{"formula": "diffusion of the interstitial C along the Σ11 (113)[1-10] symmetric tilt grain boundary in fluorite NiSi2", "xc": "PBEsol", "remark": "not checked against measurements; some host atoms leave their sites in the lowest form", "migration energy barrier in the [1-10] direction [eV]": 1.49, "migration energy barrier in the [33-2] direction [eV]": 1.79, "minimum migration barrier over directions, relative to the bulk value [eV]": 1.00, "migration barrier in the easiest direction minus the bulk's, plus the segregation energy [eV]": -1.04}
{"formula": "hexagonal Ti2AlC (titanium aluminum carbide)", "sg": "P6_3/mmc", "case": "Rh diffusion via vacancies, on the Al sublattice, in a pair with one Al vacancy", "xc": "PBEsol on r²SCAN geometries", "remark": "not checked against measurements; activation energies built on it missed their lab check", "migration energy in the (001) plane [eV]": 0.93, "peak energy of the highest impurity–vacancy exchange step, measured from the most strongly bound impurity–vacancy pair [eV]": 0.34}
{"formula": "diffusion of the pair of substitutional Ru and a vacancy on Al sites along the (112)[1-10] symmetric tilt grain boundary in θ-CuAl2", "xc": "PBEsol", "remark": "not checked against measurements; the defect's lowest form includes an antisite, and might come apart; a path might leave an antisite behind; a lower path may exist", "migration energy barrier in the [1-10] direction [eV]": 2.73, "migration energy barrier in the [11-1] direction [eV]": 2.73, "minimum migration barrier over directions, relative to the bulk value [eV]": 1.59, "migration barrier in the easiest direction minus the bulk's, plus the segregation energy [eV]": -1.20}
{"formula": "hexagonal Pd2Si (palladium silicide)", "sg": "P-62m", "case": "Sn diffusion via vacancies, on the Pd sublattice, in a pair with one Pd vacancy", "xc": "RPBE on r²SCAN geometries", "remark": "not checked against measurements; an upper bound; activation energies built on it missed their lab check", "migration energy in the (001) plane [eV]": 1.19, "peak energy of the highest impurity–vacancy exchange step, measured from the most strongly bound impurity–vacancy pair [eV]": 0.50}